Calculated properties

* rhombohedral VTaC (vanadium tantalum carbide) [R3m]: GGA-PBEsol mean atomic volume 12.3 A^3/atom
* cubic intermetallic Ir2Au [Fd-3m]: r2SCAN+rVV10 magnetization M 0.47 μB per atom
* trigonal intermetallic Pt2CuAl6 [P-3m1]: r²SCAN ρ_ab (phonon-limited, 300 K) 7.335 uOhm cm, c-axis resistivity due to electron-phonon scattering at 300 K 11.00 uOhm cm, total EPC strength λ 0.364, conduction-electron mean free path at 300 K 13.23 nm
* rhombohedral Ga5N3As2 [R3m], at 2.5 GPa: HSE theoretical bandgap energy 0.00 eV
* rhombohedral AlSiP [R3m]: GGA-PBEsol enthalpy of formation -0.33 eV atom⁻¹
* tetragonal intermetallic TiPt3 [I4/mmm]: r²SCAN ρ_ab (phonon-limited, 300 K) 25.36 uOhm cm, c-axis resistivity due to electron-phonon scattering at 300 K 13.89 uOhm cm, total EPC strength λ 0.294, conduction-electron mean free path at 300 K 8.482 nm
* orthorhombic MgCd5S4Se2 [Pmm2]: r²SCAN lowest zone-center optical phonon frequency (negative if imaginary) 32.27 1/cm, relative permittivity ε_r (electronic contribution, averaged over directions) 5.409, mean long-wavelength refractive index 2.326
* cubic intermetallic ZrNbAl4 [F-43m], -0.5% biaxial strain in the (001) plane: PET-OMat-S (machine-learned potential) energy relative to the unstrained structure 0.729 meV per atom, half-trace of the in-plane stress tensor (compression negative) -1.381 GPa
* hexagonal Ni6Ge2Si [P-62m]: GGA-PBEsol lattice parameter along the a axis 6.370 Å, unit cell dimension c 2.898 Å, density 8.569 g cm⁻³, mean NN distance 2.323 Å, minimum first-shell distance around Ni 2.272 Å, maximum distance from Ni to its first-shell neighbors 2.898 Å
* tetragonal intermetallic RhAl2In [I-4m2]: r²SCAN basal-plane resistivity scaling figure of merit (ρ_0λ) 11.68 10⁻¹⁶ Ω m², product of resistivity and electron mean free path along the c direction 16.40 10⁻¹⁶ Ω m²
* super-Cmcm indium(III) antimonide, +2.4% uniaxial strain along [001]: HSE electronic density of states near the Fermi level (within about 0.4 eV) 0.322 states/eV per atom
* orthorhombic PbCdAu2S2Se2 [Fmm2], on the lattice of Ag2CdPbS2Se2: r²SCAN electronic density of states near the Fermi level (within about 0.2 eV) 0.382 states/eV per atom